| Compound | System | Theory | Remark | Bader effective charge of the reacting Hf atom at the reaction's saddle point [e] | Bader effective charge of the reacting N atom at the reaction's saddle point [e] | Bader effective charge of the reacting Cl atom at the reaction's saddle point [e] | Bader effective charge of the reacting H atom at the reaction's saddle point [e] |
|---|---|---|---|---|---|---|---|
| β-Si₃N₄(0001) with surface group densities of 6.0 nm⁻² for NH₂ and 6.0 nm⁻² for NH | etch step (*N)2(*NH)Hf(NH2) + HCl(g) → (*N)2(*NH)HfCl + NH3(g) (HCl replacing NH2; Hf in place of the reacting Si atom; the site also has a dative bond to *NH), A_cell = 1.50 nm² | r²SCAN+rVV10 | the saddle covers only a later part of the step; the saddle may be that of another motion; charges from the smooth valence density | 2.38 | -1.32 | -0.74 | 0.47 |